Simulation summary

According to RPBE//rev-vdW-DF2, IrH(PF3) dissociation into IrH and PF3 on the Si-terminated (011) surface of IrSi (lattice axes b < a < c) (remark: this method puts whole depositions too far uphill) has a surface reaction energy ΔE, each adsorbate in its own cell of 1.14 eV. According to optB88-vdW//r²SCAN+rVV10, the reaction Ru(cymene)(chd) → C16H21Ru* + H* (by C-H scission; Ru(cymene)(chd) = (1,3-cyclohexadiene)(p-cymene)ruthenium) at a full inhibitor layer of butanethiol (bound by BuSH → C4H9S* + ½ H2; 5.7 per nm²), less one molecule per cell, on bare Ru(0001) (1.57 nm² cell) (remark: not checked against measurements) has a ΔEr for forming the adsorbed products from the non-interacting reactants of -0.12 eV.